Computed values

Q: What does r²SCAN+U+rVV10 give for Li2MnCl4 (space group R3m)?
A: The magnetic moment per atom is 0.00 μB/atom.

Task: estimate the r²SCAN+rVV10 result for RbTaSe3 (space group Cmc21).
Answer: magnetic moment per atom 0.00 μB/atom

Task: estimate the r²SCAN+rVV10 result for monoclinic BeRbP (space group C2/m).
Answer: theoretical density 2.87 g cm⁻³, energy above the convex hull of competing phases -109 meV per atom and E$_{coh}$ per atom 3.34 eV per atom

Q: What does r²SCAN+rVV10 give for monoclinic BiZnBa$_{2}$N (space group P2$_{1}$/m)?
A: The bulk modulus B$_{0}$ is 15 GPa.

Q: What does HSE06 give for SrLaCuCoO5 (space group Pmm2)?
A: The largest atom-resolved magnetic moment is 2.91 μ_B and the magnetization is 0.00 T.

Q: What does r2SCAN give for cubic CdNi$_{4}$Ho (space group F$\bar{4}$3m) (remark: 4f levels left out)?
A: The computed band gap E$_{g}$ is 0.00 eV.

Task: estimate the PBE result for TmOBr (space group P4/nmm).
Answer: mean atomic volume 22.7 Å³/atom

Task: estimate the a constant relaxation time in r²SCAN result for DyGa3Ge3 (space group R3) (temperature: 300).
Answer: S (undoped, T = 300 K) -28 μV/K

Q: What does r²SCAN+rVV10 give for tetragonal EuHO (space group P4/nmm)?
A: The theoretical density is 6.56 g cm⁻³, the E$_{coh}$ per atom is 4.39 eV per atom and the density of states at the Fermi level is 0.52 per eV per atom.

Task: estimate the r2SCAN result for rhombohedral Ag$_{4}$Y$_{4}$O$_{9}$ (space group R3m).
Answer: theoretical density 5.93 g cm⁻³, energy above the convex hull of competing phases 45 meV per atom and E$_{coh}$ per atom 5.45 eV per atom

Q: What does PBEsol+U+V give for tetragonal MnRb$_{2}$Cl$_{5}$ (space group P4/mmm) (element: Mn)?
A: The mean U_LR is 5.99 eV, the average metal–ligand intersite Hubbard V from linear response is 0.30 eV and the d-state share of the valence band edge calculated with PBEsol+U+V is 7 %.

Experimentally, V6O13 (phase not stated) has a band gap of 0.12 eV (100 K, insulating phase, approximate, angle-integrated photoemission gap, soft X-ray photoemission).
Task: estimate the PBEsol+DMFT at 600 K, paramagnetic result for orthorhombic V$_{6}$O$_{13}$ (space group Fmmm).
Answer: DFT+DMFT mass enhancement factor 1.8, DMFT Sommerfeld coefficient per mole of formula units 63.6 mJ/(mol K²), largest equal-time local moment along one axis in DMFT 1.54 μ_B, largest PM-state long-lived site magnetic moment along one axis calculated with DMFT 0.5 μ_B and paramagnetic DMFT band gap 0.0 eV